Relaxed structures from a DFT study of these cases:
- S on Si's site with added H near the interface of pseudomorphic Si0.75Ge0.25 on Si(001)
- S on Si's site near the interface of pseudomorphic Si0.75Ge0.25 on Si(001)

They can include metastable forms and reference structures, such as a clean host or a free molecule. Learned potentials proposed many of the starting structures, and made any amorphous part.

A periodic cell (Ge30HSSi209, net moment 1 μB), relaxed in HSE06:
241
Lattice="12.174 0 0 0 12.174 0 0 0 32.9198" pbc="T T T"
Si 7.914 0.603 0.687
Si 11.561 1.86 0.694
Si 3.036 3.036 0.713
Si 6.678 4.293 0.691
Ge 10.342 5.48 0.716
Si 1.83 6.689 0.711
Si 5.47 7.932 0.708
Ge 9.12 9.139 0.714
Ge 0.63 10.311 0.691
Si 4.269 11.57 0.716
Ge 0.012 0.029 2.087
Si 3.659 1.218 2.08
Ge 7.31 2.447 2.083
Si 10.967 3.636 2.108
Si 2.404 4.852 2.061
Si 6.106 6.114 2.054
Si 9.751 7.313 2.121
Si 1.231 8.481 2.11
Si 4.856 9.742 2.088
Si 8.469 10.982 2.087
Ge 4.249 5.496 3.437
Si 7.912 6.71 3.436
Si 1.866 0.61 3.466
Si 5.47 1.795 3.461
Si 9.164 3.028 3.478
Si 0.603 4.275 3.46
Si 11.583 7.892 3.476
Si 3.041 9.135 3.465
Si 6.67 10.353 3.461
Ge 10.306 11.568 3.497
Si 6.09 0.001 4.837
Si 3.61 7.316 4.839
Si 7.295 8.514 4.787
Si 10.975 9.706 4.827
Si 2.469 10.973 4.822
Si 9.721 1.243 4.895
Ge 1.211 2.432 4.868
Ge 4.87 3.623 4.876
Ge 8.534 4.877 4.854
Si 0.005 6.075 4.856
Si 7.889 0.635 6.221
Si 1.824 6.676 6.223
Ge 5.481 7.874 6.202
Ge 9.137 9.071 6.2
Ge 0.623 10.362 6.22
Si 4.264 11.611 6.197
Si 11.537 1.819 6.27
Si 3.031 3.043 6.285
Si 6.71 4.246 6.263
Si 10.386 5.457 6.252
Si 0.003 0.02 7.641
Si 3.659 1.217 7.616
Si 7.307 2.431 7.617
Si 10.963 3.642 7.636
Si 2.43 4.871 7.622
Si 6.08 6.042 7.624
Si 9.723 7.238 7.618
Si 1.209 8.49 7.58
Ge 4.882 9.777 7.593
Ge 8.542 10.968 7.609
Si 1.839 0.618 8.985
Si 5.48 1.844 8.974
Si 9.132 3.015 8.989
Si 0.618 4.255 8.999
Si 4.263 5.431 8.987
Si 7.906 6.634 8.971
Ge 11.557 7.904 9.001
Ge 3.007 9.134 8.998
Si 6.713 10.341 8.993
Si 10.381 11.562 9.02
Si 8.493 4.826 10.343
Ge 6.116 0.011 10.366
Si 9.735 1.196 10.361
Si 1.26 2.439 10.352
Si 4.87 3.63 10.378
Si 0.031 6.062 10.383
Ge 3.662 7.256 10.405
Ge 7.317 8.49 10.373
Si 10.956 9.75 10.41
Si 2.379 10.975 10.373
Ge 11.598 1.775 11.735
Si 6.699 4.235 11.738
Ge 10.322 5.491 11.729
Si 7.952 0.601 11.772
Si 3.051 3.032 11.755
Si 1.814 6.655 11.79
Si 5.502 7.858 11.792
Si 9.14 9.145 11.775
Si 0.612 10.326 11.767
Ge 4.226 11.564 11.761
Si 7.317 2.42 13.103
Si 2.458 4.843 13.138
Si 6.116 6.041 13.138
Si 9.7 7.321 13.135
Si 1.247 8.508 13.12
Si 8.53 10.952 13.148
Si 3.608 1.22 13.154
Ge 10.96 3.635 13.163
Ge 4.886 9.698 13.186
Si 0.014 12.116 13.158
Si 1.826 0.541 14.525
Ge 5.482 1.806 14.524
Si 9.088 3.027 14.504
Si 0.657 4.228 14.505
Si 4.293 5.442 14.495
Si 7.913 6.685 14.524
Ge 11.561 7.924 14.502
Si 10.354 11.54 14.506
Si 3.025 9.084 14.552
Si 6.743 10.336 14.557
Ge 9.716 1.197 15.906
Ge 1.232 2.395 15.918
Si 4.881 3.662 15.918
Si 8.496 4.834 15.859
Ge 0.032 6.043 15.909
Si 3.713 7.26 15.861
Si 7.335 8.504 15.92
Si 10.946 9.757 15.908
Si 2.423 10.905 15.922
Si 6.084 12.128 15.926
Si 10.313 5.384 17.218
Si 1.931 6.639 17.231
Si 7.877 0.579 17.306
Si 11.557 1.8 17.312
Si 3.085 3.029 17.294
Si 6.706 4.261 17.274
Si 5.496 7.904 17.268
Si 9.155 9.14 17.292
Si 0.576 10.332 17.296
Si 4.247 11.533 17.275
Si 9.695 7.212 18.519
Si 1.313 8.464 18.53
Si 3.665 1.192 18.643
Si 7.298 2.433 18.645
Si 6.129 6.097 18.642
Si 4.836 9.711 18.643
Si 10.953 3.631 18.654
Si 2.47 4.847 18.653
Si 8.508 10.947 18.675
Si 12.161 12.155 18.674
S 11.807 7.203 19.463
Si 1.84 0.573 20.003
Si 5.479 1.823 20.013
Si 9.111 3.074 20.012
Si 0.647 4.173 19.997
Si 4.293 5.476 20.009
Si 7.949 6.731 20.026
Si 3.009 9.104 20.033
Si 6.666 10.342 20.014
Si 10.305 11.645 20.034
H 11.25 8.838 20.717
Si 6.083 0.003 21.376
Si 9.711 1.28 21.39
Si 1.236 2.381 21.374
Si 4.875 3.651 21.374
Si 8.509 4.893 21.373
Si 0.061 5.948 21.382
Si 3.667 7.294 21.374
Si 7.31 8.549 21.388
Si 2.423 10.944 21.386
Si 10.87 9.981 21.561
Si 7.897 0.629 22.746
Si 11.562 1.853 22.736
Si 3.041 3.055 22.728
Si 6.691 4.275 22.738
Si 10.338 5.526 22.71
Si 1.823 6.734 22.718
Si 5.482 7.924 22.737
Si 4.253 11.575 22.734
Si 9.072 9.195 22.809
Si 0.614 10.43 22.804
Si 0.002 0.067 24.148
Si 3.649 1.236 24.097
Si 7.297 2.455 24.102
Si 10.96 3.696 24.077
Si 2.419 4.891 24.077
Si 6.083 6.1 24.097
Si 9.733 7.34 24.095
Si 1.201 8.552 24.095
Si 4.864 9.753 24.096
Si 8.479 11.007 24.154
Si 9.133 3.067 25.447
Si 4.25 5.494 25.447
Si 1.834 0.655 25.485
Si 5.472 1.843 25.46
Si 0.605 4.29 25.451
Si 7.912 6.707 25.454
Si 11.558 7.933 25.46
Si 3.035 9.145 25.451
Si 6.662 10.374 25.489
Si 10.339 11.594 25.479
Si 6.064 0.025 26.837
Si 9.734 1.249 26.828
Si 1.218 2.477 26.832
Si 4.861 3.671 26.812
Si 8.517 4.881 26.816
Si 12.169 6.107 26.819
Si 3.646 7.319 26.808
Si 7.302 8.534 26.815
Si 10.951 9.758 26.822
Si 2.43 10.976 26.814
Si 7.904 0.627 28.179
Si 11.565 1.852 28.184
Si 3.045 3.072 28.186
Si 6.688 4.27 28.172
Si 10.342 5.488 28.175
Si 1.825 6.715 28.173
Si 5.474 7.919 28.167
Si 9.125 9.145 28.178
Si 0.608 10.365 28.175
Si 4.244 11.583 28.19
Si 0.002 0.018 29.532
Si 3.641 1.239 29.545
Si 7.292 2.447 29.541
Si 10.953 3.671 29.548
Si 2.435 4.895 29.54
Si 6.075 6.095 29.531
Si 9.73 7.313 29.53
Si 1.219 8.539 29.534
Si 4.869 9.745 29.527
Si 8.517 10.974 29.536
Si 1.821 0.622 30.902
Si 5.47 1.837 30.907
Si 9.12 3.05 30.897
Si 0.614 4.278 30.898
Si 4.256 5.493 30.906
Si 7.899 6.705 30.885
Si 11.562 7.917 30.879
Si 3.053 9.134 30.893
Si 6.688 10.359 30.891
Si 10.349 11.584 30.887
Si 8.491 4.875 32.24
Si 0.018 6.108 32.249
Si 7.272 8.523 32.242
Si 10.951 9.744 32.22
Si 2.473 10.969 32.241
Si 6.084 0.004 32.26
Si 9.74 1.227 32.261
Si 1.215 2.448 32.26
Si 4.853 3.662 32.268
Si 3.649 7.314 32.272

A periodic cell (Ge30HSSi209, charge +1), relaxed in HSE06:
241
Lattice="12.174 0 0 0 12.174 0 0 0 32.9198" pbc="T T T"
Si 7.923 0.593 0.69
Si 11.575 1.848 0.695
Si 3.046 3.026 0.712
Si 6.687 4.282 0.69
Ge 10.351 5.469 0.716
Si 1.837 6.678 0.709
Si 5.474 7.919 0.709
Ge 9.127 9.129 0.718
Ge 0.638 10.301 0.694
Si 4.278 11.559 0.718
Ge 0.022 0.021 2.09
Si 3.667 1.212 2.081
Ge 7.317 2.44 2.083
Si 10.978 3.628 2.106
Si 2.413 4.846 2.06
Si 6.113 6.105 2.054
Si 9.759 7.305 2.122
Si 1.239 8.473 2.11
Si 4.863 9.734 2.088
Si 8.477 10.976 2.09
Ge 4.254 5.499 3.437
Si 7.916 6.712 3.435
Si 1.871 0.613 3.468
Si 5.474 1.798 3.461
Si 9.17 3.031 3.476
Si 0.608 4.278 3.459
Si 11.588 7.895 3.477
Si 3.045 9.138 3.466
Si 6.674 10.355 3.461
Ge 10.311 11.571 3.498
Si 6.093 0.007 4.838
Si 3.616 7.324 4.84
Si 7.301 8.52 4.786
Si 10.98 9.712 4.828
Si 2.473 10.978 4.823
Si 9.723 1.249 4.894
Ge 1.213 2.439 4.869
Ge 4.873 3.629 4.876
Ge 8.538 4.882 4.852
Si 0.01 6.08 4.855
Si 7.889 0.651 6.221
Si 10.387 5.473 6.25
Si 1.826 6.691 6.222
Ge 5.484 7.894 6.202
Ge 9.138 9.087 6.2
Ge 0.624 10.379 6.221
Si 4.265 11.627 6.198
Si 11.534 1.837 6.27
Si 3.032 3.059 6.284
Si 6.71 4.261 6.261
Si -0.001 0.042 7.64
Si 3.658 1.237 7.616
Si 7.305 2.451 7.617
Si 10.958 3.663 7.638
Si 2.431 4.89 7.62
Si 6.084 6.063 7.62
Si 9.725 7.256 7.616
Si 1.212 8.508 7.579
Ge 4.886 9.799 7.596
Ge 8.543 10.987 7.61
Si 1.831 0.651 8.981
Si 5.477 1.872 8.975
Si 9.123 3.049 8.993
Si 0.614 4.285 8.995
Si 4.264 5.461 8.98
Si 7.905 6.661 8.97
Ge 11.556 7.932 8.998
Ge 3.007 9.16 8.995
Si 6.714 10.374 9
Si 10.377 11.592 9.021
Ge 6.119 0.05 10.374
Si 9.729 1.233 10.36
Si 1.255 2.476 10.35
Si 4.87 3.667 10.372
Si 8.48 4.86 10.354
Si 0.027 6.094 10.38
Ge 3.661 7.284 10.402
Ge 7.316 8.518 10.37
Si 10.953 9.78 10.407
Si 2.37 11.009 10.36
Ge 11.589 1.823 11.732
Si 3.047 3.089 11.743
Ge 10.317 5.531 11.728
Ge 4.21 11.607 11.746
Si 7.952 0.662 11.786
Si 6.681 4.279 11.755
Si 1.808 6.694 11.786
Si 5.5 7.89 11.79
Si 9.134 9.185 11.772
Si 0.607 10.367 11.761
Si 3.617 1.281 13.125
Si 7.326 2.488 13.135
Si 2.449 4.891 13.143
Si 9.688 7.361 13.131
Si 1.24 8.549 13.113
Si 8.523 11 13.14
Si 0.01 12.163 13.147
Ge 10.955 3.683 13.169
Si 6.085 6.083 13.165
Ge 4.863 9.736 13.159
Si 1.832 0.625 14.483
Ge 5.472 1.862 14.522
Si 9.099 3.115 14.55
Si 0.651 4.277 14.51
Si 4.247 5.507 14.539
Si 7.9 6.728 14.524
Ge 11.547 7.979 14.49
Si 3.014 9.129 14.546
Si 6.706 10.402 14.517
Si 10.348 11.594 14.496
Si 2.453 11.003 15.848
Si 6.077 0.005 15.916
Ge 9.718 1.249 15.908
Ge 1.237 2.446 15.914
Si 4.872 3.711 15.924
Si 8.521 4.936 15.931
Ge 0.017 6.101 15.9
Si 3.633 7.325 15.929
Si 7.259 8.562 15.852
Si 10.935 9.808 15.893
Si 9.064 9.205 17.196
Si 0.616 10.456 17.194
Si 7.87 0.627 17.293
Si 11.559 1.866 17.307
Si 3.081 3.074 17.302
Si 6.703 4.298 17.28
Si 10.37 5.495 17.315
Si 1.826 6.694 17.331
Si 5.475 7.936 17.265
Si 4.246 11.576 17.264
Si 9.657 7.389 18.538
Si 1.25 8.645 18.537
Si 12.173 0.035 18.648
Si 3.665 1.226 18.643
Si 7.296 2.464 18.644
Si 6.122 6.123 18.641
Si 4.827 9.739 18.631
Si 8.479 10.977 18.641
Si 10.969 3.674 18.687
Si 2.459 4.873 18.69
S 11.326 8.653 19.452
Si 1.845 0.586 20.003
Si 5.485 1.831 20.012
Si 9.118 3.078 20.009
Si 0.656 4.18 20.042
Si 4.304 5.482 20.022
Si 7.948 6.729 20.042
Si 3.017 9.109 20.043
Si 6.659 10.353 20.004
Si 10.303 11.663 19.985
H 11.891 6.988 20.728
Si 10.914 9.867 21.348
Si 6.089 0.004 21.372
Si 9.721 1.273 21.382
Si 1.249 2.371 21.394
Si 4.886 3.646 21.382
Si 8.541 4.881 21.389
Si 3.652 7.274 21.389
Si 7.283 8.539 21.372
Si 2.456 10.952 21.373
Si 0.093 5.844 21.567
Si 7.919 0.596 22.733
Si 11.573 1.798 22.739
Si 3.067 3.02 22.747
Si 6.712 4.25 22.74
Si 5.478 7.897 22.742
Si 9.143 9.076 22.708
Si 0.637 10.29 22.707
Si 4.277 11.552 22.741
Si 10.35 5.39 22.809
Si 1.894 6.626 22.815
Si 3.667 1.195 24.103
Si 7.315 2.416 24.103
Si 6.099 6.069 24.102
Si 9.765 7.267 24.099
Si 1.23 8.478 24.101
Si 4.881 9.724 24.097
Si 8.555 10.934 24.073
Si 12.168 12.126 24.077
Si 10.961 3.581 24.154
Si 2.486 4.814 24.156
Si 1.829 0.576 25.441
Si 6.721 10.32 25.441
Si 5.492 1.804 25.462
Si 9.129 2.994 25.49
Si 0.625 4.23 25.479
Si 4.301 5.445 25.491
Si 7.929 6.676 25.456
Si 11.578 7.89 25.465
Si 3.054 9.115 25.454
Si 10.359 11.535 25.46
Si 9.746 1.177 26.839
Si 1.227 2.398 26.822
Si 4.898 3.62 26.839
Si 8.533 4.845 26.82
Si 0.012 6.063 26.826
Si 3.664 7.286 26.815
Si 7.321 8.501 26.814
Si 10.969 9.715 26.823
Si 2.445 10.938 26.814
Si 6.109 12.147 26.809
Si 7.918 0.577 28.189
Si 11.577 1.803 28.186
Si 3.057 3.018 28.178
Si 6.715 4.237 28.192
Si 10.355 5.455 28.18
Si 1.84 6.681 28.177
Si 5.491 7.896 28.169
Si 9.141 9.112 28.181
Si 0.623 10.331 28.176
Si 4.275 11.547 28.169
Si 3.669 1.199 29.539
Si 7.317 2.409 29.547
Si 10.967 3.634 29.545
Si 2.447 4.852 29.53
Si 6.089 6.069 29.534
Si 9.743 7.282 29.534
Si 1.232 8.508 29.536
Si 4.884 9.72 29.527
Si 8.53 10.935 29.548
Si 0.017 12.154 29.54
Si 1.842 0.594 30.898
Si 5.486 1.813 30.908
Si 9.139 3.023 30.902
Si 0.626 4.251 30.895
Si 4.264 5.467 30.9
Si 7.91 6.684 30.889
Si 11.573 7.895 30.882
Si 3.064 9.113 30.892
Si 6.697 10.334 30.897
Si 10.362 11.558 30.894
Si 8.503 4.855 32.24
Si 0.029 6.086 32.247
Si 7.282 8.502 32.248
Si 10.963 9.722 32.225
Si 2.486 10.948 32.244
Si 9.755 1.205 32.266
Si 1.232 2.426 32.255
Si 4.866 3.643 32.266
Si 3.658 7.293 32.268
Si 6.096 12.159 32.264

A periodic cell (Ge30HSSi209, charge -1), relaxed in HSE06:
241
Lattice="12.174 0 0 0 12.174 0 0 0 32.9198" pbc="T T T"
Si 7.921 0.595 0.688
Si 11.57 1.852 0.695
Si 3.043 3.028 0.71
Si 6.684 4.285 0.688
Ge 10.349 5.472 0.715
Si 1.835 6.681 0.708
Si 5.473 7.922 0.708
Ge 9.125 9.132 0.716
Ge 0.636 10.303 0.692
Si 4.276 11.562 0.717
Ge 0.021 0.023 2.089
Si 3.666 1.214 2.08
Ge 7.317 2.442 2.082
Si 10.975 3.631 2.107
Si 2.412 4.848 2.059
Si 6.112 6.108 2.054
Si 9.758 7.308 2.122
Si 1.238 8.474 2.11
Si 4.862 9.737 2.089
Si 8.476 10.978 2.09
Ge 4.254 5.499 3.437
Si 7.916 6.713 3.435
Si 1.873 0.613 3.467
Si 5.475 1.798 3.461
Si 9.17 3.032 3.477
Si 0.609 4.278 3.459
Si 11.587 7.895 3.477
Si 3.045 9.138 3.467
Si 6.675 10.356 3.461
Ge 10.311 11.571 3.498
Si 6.095 0.007 4.838
Si 3.617 7.323 4.84
Si 7.302 8.52 4.785
Si 10.981 9.711 4.827
Si 2.475 10.978 4.823
Si 9.726 1.249 4.894
Ge 1.216 2.438 4.868
Ge 4.875 3.628 4.876
Ge 8.539 4.883 4.853
Si 0.012 6.08 4.856
Si 7.893 0.649 6.221
Si 1.828 6.689 6.223
Ge 5.487 7.892 6.202
Ge 9.142 9.084 6.201
Ge 0.627 10.376 6.222
Si 4.268 11.625 6.199
Si 11.538 1.834 6.27
Si 3.036 3.057 6.284
Si 6.713 4.26 6.262
Si 10.39 5.472 6.251
Si 0.004 0.039 7.641
Si 3.663 1.234 7.618
Si 7.311 2.448 7.617
Si 10.965 3.659 7.637
Si 2.436 4.887 7.621
Si 6.088 6.061 7.622
Si 9.729 7.253 7.619
Si 1.216 8.505 7.581
Ge 4.889 9.797 7.598
Ge 8.547 10.984 7.611
Si 1.837 0.647 8.983
Si 5.483 1.869 8.974
Si 9.131 3.044 8.991
Si 0.62 4.28 8.996
Si 4.269 5.458 8.982
Si 7.91 6.657 8.973
Ge 11.561 7.927 9.002
Ge 3.012 9.156 8.999
Si 6.719 10.369 9.001
Si 10.382 11.588 9.023
Ge 6.125 0.045 10.374
Si 9.734 1.228 10.36
Si 1.262 2.471 10.353
Si 4.879 3.662 10.372
Si 8.492 4.854 10.351
Si 0.034 6.088 10.383
Ge 3.666 7.278 10.407
Ge 7.321 8.513 10.373
Si 10.957 9.776 10.41
Si 2.375 11.004 10.365
Ge 11.594 1.816 11.735
Si 3.057 3.085 11.744
Ge 10.324 5.526 11.732
Si 7.958 0.655 11.787
Si 6.695 4.272 11.751
Si 1.814 6.689 11.792
Si 5.507 7.884 11.794
Si 9.141 9.179 11.776
Si 0.612 10.36 11.765
Ge 4.218 11.601 11.75
Si 3.623 1.277 13.125
Si 7.334 2.479 13.134
Si 2.46 4.882 13.143
Si 9.698 7.355 13.137
Si 1.245 8.541 13.118
Si 8.529 10.993 13.143
Si 0.016 12.156 13.149
Ge 10.963 3.675 13.171
Si 6.104 6.071 13.158
Ge 4.869 9.729 13.165
Si 1.84 0.617 14.482
Ge 5.479 1.857 14.525
Si 9.104 3.109 14.547
Si 0.661 4.27 14.508
Si 4.269 5.501 14.526
Si 7.91 6.723 14.527
Ge 11.557 7.971 14.503
Si 6.714 10.393 14.523
Si 10.354 11.584 14.502
Si 3.019 9.122 14.551
Si 6.082 0 15.921
Ge 9.722 1.243 15.91
Ge 1.24 2.438 15.916
Si 4.881 3.708 15.924
Si 8.532 4.931 15.933
Ge 0.029 6.085 15.911
Si 3.648 7.31 15.918
Si 7.268 8.555 15.862
Si 10.939 9.803 15.908
Si 2.454 10.996 15.855
Si 9.072 9.194 17.206
Si 0.627 10.441 17.201
Si 7.877 0.621 17.299
Si 11.562 1.857 17.314
Si 3.087 3.071 17.302
Si 6.71 4.301 17.283
Si 10.369 5.501 17.323
Si 1.854 6.689 17.314
Si 5.477 7.935 17.268
Si 4.248 11.57 17.267
Si 9.667 7.385 18.541
Si 1.284 8.618 18.499
Si -0.001 0.019 18.647
Si 3.665 1.221 18.643
Si 7.299 2.463 18.644
Si 6.129 6.125 18.646
Si 4.827 9.737 18.639
Si 8.492 10.97 18.644
Si 10.966 3.67 18.681
Si 2.46 4.87 18.683
S 11.347 8.622 19.477
Si 1.847 0.577 20.003
Si 5.485 1.831 20.013
Si 9.117 3.081 20.012
Si 0.656 4.179 20.035
Si 4.299 5.487 20.019
Si 7.96 6.738 20.034
Si 3.011 9.106 20.022
Si 6.669 10.349 20.006
Si 10.307 11.654 19.994
H 11.87 6.976 20.712
Si 6.086 0.001 21.372
Si 9.721 1.269 21.376
Si 1.246 2.368 21.387
Si 4.88 3.651 21.378
Si 8.534 4.89 21.387
Si 3.643 7.283 21.385
Si 7.287 8.537 21.38
Si 10.879 9.881 21.39
Si 2.446 10.937 21.373
Si 0.085 5.84 21.562
Si 7.917 0.598 22.731
Si 11.569 1.801 22.736
Si 3.061 3.024 22.742
Si 6.707 4.256 22.736
Si 5.471 7.906 22.738
Si 9.125 9.099 22.729
Si 0.613 10.303 22.706
Si 4.266 11.554 22.734
Si 10.342 5.4 22.808
Si 1.882 6.637 22.804
Si 3.66 1.198 24.1
Si 7.309 2.418 24.098
Si 10.953 3.587 24.148
Si 2.476 4.823 24.146
Si 6.093 6.076 24.097
Si 9.753 7.277 24.096
Si 1.222 8.489 24.091
Si 4.872 9.73 24.097
Si 8.533 10.939 24.086
Si 12.169 12.131 24.073
Si 1.824 0.586 25.446
Si 5.484 1.809 25.46
Si 9.122 2.999 25.488
Si 0.618 4.237 25.474
Si 4.292 5.454 25.485
Si 7.922 6.684 25.455
Si 11.571 7.897 25.46
Si 3.044 9.122 25.451
Si 6.702 10.336 25.454
Si 10.352 11.542 25.453
Si 9.739 1.18 26.836
Si 1.224 2.409 26.823
Si 4.89 3.627 26.833
Si 8.525 4.851 26.817
Si 0.005 6.071 26.821
Si 3.656 7.294 26.811
Si 7.311 8.509 26.813
Si 10.962 9.722 26.819
Si 2.439 10.945 26.814
Si 6.09 12.156 26.818
Si 7.91 0.583 28.187
Si 11.57 1.81 28.182
Si 3.052 3.028 28.177
Si 6.707 4.243 28.188
Si 10.35 5.461 28.176
Si 1.834 6.688 28.174
Si 5.483 7.902 28.167
Si 9.134 9.118 28.176
Si 0.615 10.337 28.173
Si 4.261 11.557 28.175
Si 3.657 1.208 29.542
Si 7.31 2.415 29.545
Si 10.962 3.639 29.542
Si 2.443 4.861 29.532
Si 6.083 6.075 29.532
Si 9.737 7.288 29.53
Si 1.227 8.514 29.533
Si 4.877 9.726 29.526
Si 8.524 10.94 29.545
Si 0.011 12.161 29.537
Si 1.833 0.601 30.901
Si 5.48 1.819 30.908
Si 9.133 3.029 30.9
Si 0.622 4.256 30.894
Si 4.261 5.473 30.902
Si 7.906 6.689 30.888
Si 11.568 7.9 30.879
Si 3.059 9.118 30.892
Si 6.693 10.338 30.896
Si 10.357 11.563 30.892
Si 8.5 4.859 32.238
Si 0.026 6.09 32.245
Si 7.278 8.506 32.246
Si 10.959 9.726 32.223
Si 2.482 10.953 32.242
Si 9.751 1.209 32.264
Si 1.225 2.431 32.257
Si 4.862 3.647 32.265
Si 3.655 7.298 32.267
Si 6.093 12.163 32.261
